Computed values

HSE06 at r2SCAN's lattice predicts that P on Ga's site in zinc-blende GaP (F-43m) (charge 0, C3v symmetry, local vibrational mode: the 2nd highest of 3, mostly of atoms other than the defect's P, 2-fold degenerate, in a phonon gap) (remark: its lab check passed, but had no case like this) has a harmonic frequency calculated in the 64-atom host supercell with one k-point of 322 cm^-1.
DFT-PBEsol predicts that the band of the O-H stretch of OH bonded to two Hf and Mo (one mode per cell) at the reacting site after the step O-H* + MoO2Cl2 → O-MoO2Cl* + HCl on (001) facet of monoclinic HfO₂ hydroxylated to 7.6 bridging OH sites per nm² (in-plane cell area of 1.1 nm²) (remark: such values missed their lab check in r2SCAN+rVV10; the product may have lower forms) has a harmonic frequency of 3623 cm^-1.
DFT-PBEsol gives the band of the O-H stretch of hydrogen-bonded OH bonded to two Zn (the higher in wavenumber of 2 such; one mode per cell) at the reacting site after the step O-MoO2Cl* + H2O → O-MoO2(OH)* + HCl (earlier: MoO2Cl2 binds at O-H and loses Cl as HCl) on amorphous InGaZnO₄ with 6.9 OH/nm² (in-plane cell area of 1.2 nm²) (remark: such values missed their lab check in r2SCAN+rVV10; one small patch, and a learned potential made the glass; the product may have lower forms) a harmonic frequency of 3574 cm^-1.
RPBE at r2SCAN's lattice predicts that Oᵢ-Si_Zr in monoclinic zirconium oxide (P2₁/c) (charge -2, at a 3-fold site of O, C1 symmetry, local vibrational mode: the 2nd highest of 3) (remark: its lab check passed, but had no case like this) has a harmonic frequency calculated in the 72-atom host supercell with one k-point of 897 cm^-1.